CoNi2 (C2/m) by MEAM (force field) → bulk elastic modulus 208 GPa
MoW2O9 (Cmmm) by MACE-MPA-0 (machine-learned potential) → bulk elastic modulus 159 GPa
CaSn3Ta4O14 (R-3m) by SevenNet-0 (machine-learned potential) → bulk elastic modulus 145 GPa
GaSb (gallium antimonide) by rev-vdW-DF2 → bulk elastic modulus 44 GPa; vs lab value: bulk modulus = 57 GPa (zincblende)
CrWCN (Pmm2) by MACE-MPA-0 (machine-learned potential) → bulk elastic modulus 359 GPa
PbSiGeC (I212121) by PET-OMat-S (machine-learned potential) → bulk elastic modulus 70 GPa
SnC2Si5 (Amm2) by GFN1-xTB (tight binding) → bulk elastic modulus 115 GPa
HgIn2Te4 (I-42m) by PBEsol → bulk elastic modulus 28 GPa; vs lab value: bulk modulus = 29.9 GPa (defect stannite, single crystal, 77 K or room temperature, ultrasonic pulse superposition)